{"formula": "ordered Ta0.25Nb0.75O2", "sg": "Cmmm, orthorhombic", "case": "Cl_{O} (site 2 of 3), 1/16 substitution", "xc": "DFT (PBEsol)", "density of states within about 0.4 eV of the Fermi level [states/eV per atom]": 0.359}
{"formula": "rock-salt LiBr", "sg": "Fm-3m", "case": "neutral Li vacancy, 54-atom cell", "xc": "DFT (PBE)", "mean outward shift of the defect site's first shell of neighbours [Å]": 0.082, "largest shift of a host atom [Å]": 0.082}
{"formula": "B1 InN(110) surface", "case": "8.2 Å slab", "xc": "PBE+D3", "remark": "doubtful: it includes the strain energy of another functional's geometry", "surface energy [J/m²]": 1.86}
{"formula": "CdZnSSe", "sg": "P3m1", "case": "(11-20) surface, 6.0 Å film", "xc": "DFT (PBEsol)", "surface energy [J/m²]": 0.32}
{"formula": "MoSeTe", "sg": "Pmn2_1, orthorhombic", "case": "two-dimensional structure, 1L", "xc": "r2SCAN meta-GGA", "remark": "doubtful: it includes the strain energy of another functional's geometry", "energy of formation [eV per atom]": -0.46}
{"formula": "PdSe2", "sg": "Pbca, orthorhombic", "case": "neutral Se_{Pd}, in the selenium-rich limit, using a cell of 24 atoms", "xc": "optB88-vdW", "remark": "doubtful: it includes the strain energy of another functional's geometry", "defect formation energy [eV]": 1.85}
{"formula": "SrCaSbI(110) surface", "sg": "P4/mmm, tetragonal", "case": "13.2 Å slab", "xc": "PBE+D3(BJ)", "ionization potential [eV]": 3.52}
{"formula": "ordered Ge0.75Si0.25", "sg": "P-4m2, tetragonal", "case": "Ga_{Ge} (next to 4 Ge), 1/24 substitution", "xc": "DFT (PBE)", "lattice constant a [Å]": 4.018, "lattice constant c [Å]": 5.695, "mean distance from the doped site to its 4 nearest neighbours [Å]": 2.467, "change in volume per atom [%]": 0.051}